Calculations on the defect pair formed by two off-centre Cl-on-Ru substitutionals in ruthenium (P63/mmc) (supercell of 96 sites, the two Cl 2.75 Å apart on sites 2.65 Å apart, no host atom adjacent to both, 4 Ru around each) with PBEsol on rescaled r2SCAN geometries (remark: the same calculation in r2SCAN missed its lab check on indium's pairs in Cu and Ag; may include binding to the vacancy beside Cl) yield a binding energy of the complex (positive if association is favoured) of 0.995 eV.